CdSb4Te7 [P-3m1, No. 164] by the study of doping limits (r²SCAN+rVV10, against HSE06's band edges) => n-type doping limit below the conduction-band bottom 0.38 eV, p-type doping limit above the valence-band top 0.10 eV
chalcopyrite CuAlSe2 [I-42d] by the study of doping limits (r²SCAN+rVV10, against HSE06's band edges) => n-type doping limit below the conduction-band bottom 1.23 eV, p-type doping limit above the valence-band top -0.33 eV
Y2Se5O13 [P-1] by the study of doping limits (r²SCAN+rVV10, against HSE06's band edges) => n-type doping limit below the conduction-band bottom 1.72 eV
Cu2HgGeTeSe3 [Cm] by the study of doping limits (r²SCAN+rVV10, against HSE06's band edges) => n-type doping limit below the conduction-band bottom -0.05 eV, p-type doping limit above the valence-band top -0.06 eV
ISbZn2 [I-42d, No. 122] by the study of doping limits (r²SCAN+rVV10, against HSE06's band edges) => n-type doping limit below the conduction-band bottom 0.83 eV, p-type doping limit above the valence-band top 0.27 eV
BrCdI [R3m, No. 160] by the study of doping limits (r²SCAN+rVV10, against HSE06's band edges) => n-type doping limit below the conduction-band bottom 0.43 eV
m-GaTe by the study of doping limits (r²SCAN+rVV10, against HSE06's band edges) => n-type doping limit below the conduction-band bottom 0.08 eV, p-type doping limit above the valence-band top -0.69 eV
Ca3PdAs2 [Pnma] by the study of doping limits (r²SCAN+rVV10, against HSE06's band edges) => n-type doping limit below the conduction-band bottom -0.28 eV, p-type doping limit above the valence-band top -0.89 eV, lower doping limit -0.89 eV
MgHgSn2P4 [I-4] by the study of doping limits (r²SCAN+rVV10, against HSE06's band edges) => n-type doping limit below the conduction-band bottom -0.269 eV, p-type doping limit above the valence-band top 0.61 eV
ordered GaSb0.5P0.5 [I-42d, No. 122] by the study of doping limits (r²SCAN+rVV10, against HSE06's band edges) => n-type doping limit below the conduction-band bottom 0.12 eV, p-type doping limit above the valence-band top -0.85 eV
orthorhombic MgN2Si by the study of doping limits (r²SCAN, against HSE06's band edges) => n-type doping limit below the conduction-band bottom 0.83 eV, p-type doping limit above the valence-band top 0.65 eV
ScRhO3 [P21/c] by the study of doping limits (r²SCAN, against HSE06's band edges) => n-type doping limit below the conduction-band bottom 0.849 eV, p-type doping limit above the valence-band top -1.05 eV